Relaxed structures from a DFT study of the reaction H* + H* → H2(g) (recombinative desorption) at two neighbouring top atoms (In-H and In-H) on H-covered InN(0001)

They can include metastable forms and reference structures, such as a clean host or a free molecule. Learned potentials proposed many of the starting structures, and made any amorphous part.

A slab (B3F9H18In48N48, net moment 1 μB), relaxed in r2SCAN+rVV10 with the first 45 atoms held:
126
Lattice="12.2549 0 0 -6.1275 10.6131 0 0 0 27.5" pbc="T T F"
F 3.507 1.156 6
F 9.5 2.459 6
F -0.753 3.46 6
F -2.62 4.693 6
F 3.373 5.997 6
F 5.375 6.998 6
F 3.507 8.231 6
F -2.754 9.535 6
F -0.753 10.536 6
B 4.085 0 6.457
B -2.042 3.538 6.457
B 4.085 7.075 6.457
H 10.213 0 6.987
H 1.021 1.769 6.987
H 7.149 1.769 6.987
H 4.085 3.538 6.987
H 1.021 5.307 6.987
H 7.149 5.307 6.987
H -2.043 7.075 6.987
H -5.106 8.844 6.987
H 1.021 8.844 6.987
N 4.085 0 7.997
N 10.213 0 7.997
N 1.021 1.769 7.997
N 7.149 1.769 7.997
N -2.042 3.538 7.997
N 4.085 3.538 7.997
N 1.021 5.307 7.997
N 7.149 5.307 7.997
N -2.043 7.075 7.997
N 4.085 7.075 7.997
N -5.106 8.844 7.997
N 1.021 8.844 7.997
In 2.042 0 8.685
In 8.17 0 8.685
In -1.021 1.769 8.685
In 5.106 1.769 8.685
In 2.042 3.538 8.685
In 8.17 3.538 8.685
In -1.021 5.307 8.685
In 5.106 5.307 8.685
In -4.085 7.075 8.685
In 2.042 7.075 8.685
In -1.021 8.844 8.685
In 5.106 8.844 8.685
N 8.169 -0.001 10.827
N 5.113 1.773 10.849
N 2.042 3.536 10.838
N 8.165 3.539 10.849
N -1.023 5.314 10.848
N 5.11 5.308 10.85
N -4.084 7.074 10.827
N 2.042 7.08 10.848
N -1.016 8.839 10.849
N 5.106 8.844 10.849
N 2.038 0.002 10.86
N -1.017 1.766 10.861
In 7.155 1.765 11.544
In -2.046 3.545 11.546
In 4.091 3.54 11.535
In 1.019 5.314 11.531
In 7.152 5.311 11.545
In -2.048 7.079 11.547
In 1.024 8.848 11.548
In 7.146 8.834 11.538
In -2.034 10.612 11.543
In 4.078 10.607 11.538
In 1.023 1.771 11.561
In 4.084 7.075 11.558
N 7.161 1.754 13.698
N 4.091 3.54 13.694
N 10.202 3.55 13.744
N 1.02 5.316 13.687
N 7.157 5.316 13.698
N -2.06 7.077 13.701
N 7.146 8.814 13.696
N 1.027 8.855 13.702
N -2.027 10.608 13.741
N 4.062 10.597 13.695
N 1.027 1.775 13.753
N 4.081 7.071 13.755
In 11.203 1.741 14.34
In -4.093 10.57 14.339
In 5.132 1.794 14.385
In 8.127 3.537 14.393
In 2.063 3.583 14.386
In -1.007 5.342 14.39
In 5.133 5.284 14.395
In 2.008 7.084 14.4
In -1 8.807 14.397
In 5.119 8.867 14.398
In 8.171 7.066 14.461
In 2.036 10.609 14.461
N 11.21 1.736 16.564
N 5.146 1.795 16.571
N 8.129 3.537 16.571
N 2.046 3.586 16.564
N 5.137 5.279 16.583
N -1.003 5.351 16.569
N 1.997 7.076 16.582
N 8.168 7.075 16.593
N -1.001 8.805 16.576
N 5.12 8.871 16.579
N -4.102 10.571 16.564
N 2.049 10.609 16.593
In 1.035 1.784 16.919
In -2.057 3.567 16.903
In 4.075 7.067 16.914
In -2.013 10.61 16.915
In 7.177 1.75 17.419
In 4.086 3.531 17.403
In 1.011 5.319 17.423
In 7.167 5.32 17.423
In -2.069 7.081 17.418
In 7.142 8.796 17.418
In 1.028 8.865 17.419
In 4.051 10.588 17.419
H 10.326 0.055 19.148
H -5.116 8.955 19.148
H 7.17 1.78 19.154
H 0.982 5.239 19.157
H 7.165 5.293 19.158
H -2.018 7.069 19.152
H 1.017 8.822 19.153
H 0.595 1.331 19.557
H 1.026 1.942 19.611

A slab (B3F9H16In48N48, net moment 1 μB), relaxed in r2SCAN+rVV10 with the first 45 atoms held:
124
Lattice="12.2549 0 0 -6.1275 10.6131 0 0 0 27.5" pbc="T T F"
F 3.507 1.156 6
F 9.5 2.459 6
F -0.753 3.46 6
F -2.62 4.693 6
F 3.373 5.997 6
F 5.375 6.998 6
F 3.507 8.231 6
F -2.754 9.535 6
F -0.753 10.536 6
B 4.085 0 6.457
B -2.042 3.538 6.457
B 4.085 7.075 6.457
H 10.213 0 6.987
H 1.021 1.769 6.987
H 7.149 1.769 6.987
H 4.085 3.538 6.987
H 1.021 5.307 6.987
H 7.149 5.307 6.987
H -2.043 7.075 6.987
H -5.106 8.844 6.987
H 1.021 8.844 6.987
N 4.085 0 7.997
N 10.213 0 7.997
N 1.021 1.769 7.997
N 7.149 1.769 7.997
N -2.042 3.538 7.997
N 4.085 3.538 7.997
N 1.021 5.307 7.997
N 7.149 5.307 7.997
N -2.043 7.075 7.997
N 4.085 7.075 7.997
N -5.106 8.844 7.997
N 1.021 8.844 7.997
In 2.042 0 8.685
In 8.17 0 8.685
In -1.021 1.769 8.685
In 5.106 1.769 8.685
In 2.042 3.538 8.685
In 8.17 3.538 8.685
In -1.021 5.307 8.685
In 5.106 5.307 8.685
In -4.085 7.075 8.685
In 2.042 7.075 8.685
In -1.021 8.844 8.685
In 5.106 8.844 8.685
N 8.169 -0.001 10.827
N 5.113 1.773 10.849
N 2.041 3.536 10.839
N 8.165 3.539 10.849
N -1.023 5.314 10.848
N 5.11 5.308 10.85
N -4.084 7.074 10.827
N 2.042 7.081 10.848
N -1.017 8.839 10.849
N 5.106 8.845 10.849
N 2.037 0.002 10.861
N -1.016 1.766 10.861
In 7.155 1.766 11.544
In -2.046 3.545 11.546
In 4.091 3.54 11.535
In 1.019 5.314 11.53
In 7.152 5.31 11.545
In -2.048 7.079 11.547
In 1.023 8.848 11.547
In 7.146 8.834 11.538
In -2.034 10.612 11.543
In 4.078 10.607 11.539
In 1.023 1.771 11.564
In 4.084 7.075 11.558
N 7.16 1.754 13.697
N 4.092 3.54 13.694
N 10.202 3.549 13.745
N 1.018 5.319 13.685
N 7.157 5.316 13.698
N -2.06 7.077 13.701
N 7.146 8.813 13.695
N 1.026 8.856 13.701
N -2.027 10.608 13.74
N 4.061 10.596 13.696
N 1.026 1.775 13.759
N 4.082 7.072 13.754
In 11.2 1.74 14.342
In -4.091 10.568 14.338
In 5.132 1.793 14.385
In 8.126 3.537 14.394
In 2.063 3.587 14.383
In -1.008 5.342 14.391
In 5.133 5.285 14.395
In 2.009 7.086 14.399
In -1 8.807 14.397
In 5.119 8.867 14.401
In 8.17 7.065 14.461
In 2.034 10.609 14.46
N 11.209 1.735 16.572
N 5.145 1.794 16.571
N 8.13 3.536 16.571
N 2.045 3.591 16.563
N 5.137 5.279 16.584
N -1.003 5.35 16.569
N 1.998 7.079 16.579
N 8.168 7.073 16.591
N -1.002 8.805 16.575
N 5.12 8.872 16.58
N -4.102 10.568 16.568
N 2.047 10.61 16.59
In 1.038 1.784 16.901
In -2.057 3.567 16.907
In 4.075 7.067 16.914
In -2.013 10.61 16.919
In 7.177 1.749 17.42
In 4.085 3.53 17.399
In 1.01 5.325 17.425
In 7.167 5.319 17.424
In -2.071 7.081 17.418
In 7.14 8.792 17.424
In 1.028 8.866 17.419
In 4.048 10.584 17.427
H 10.284 0.037 19.156
H 7.161 1.783 19.154
H 0.987 5.271 19.159
H 7.164 5.288 19.158
H -2.02 7.068 19.151
H 1.014 8.824 19.152
H -5.109 8.921 19.153
